Calculated properties

NNi2O3Pr2 (space group #69) by PBEsol => average distance from N to its 2 nearest neighbors 1.860 Å